[r2SCAN+D3] BeCH4Br2 in Ama2: density = 2.42 g/cm³, energy above competing phases = 4 meV/atom